Calculated properties

Si(111) with one Cl on each top Si atom, etch step (*Si)3SiCl + Cl2(g) → (*Si)2SiCl2 + *SiCl (Cl2 breaking the Si-Si back bond), 1.15 nm² cell by ωB97M-V//r²SCAN+rVV10 (remark: not checked against measurements) -> reactant adsorption energy before reaction (negative means binding) -0.18 eV
hydroxylated α-cristobalite SiO2(101) with 4.9 single silanols per nm², reaction O-H* + SiMe3(NEt2) → O-SiMe3* + HNEt2 (first ligand exchange), 1.63 nm² cell by ωB97M-V//r²SCAN+rVV10 (remark: not checked against measurements) -> reactant adsorption energy (negative if bound) -0.99 eV, ΔE_rxn from the separated reactants to the separated products -1.05 eV, product-complex energy relative to the separated reactants (products adsorbed, not yet desorbed) -1.48 eV, energy of desorption of the gaseous product 0.43 eV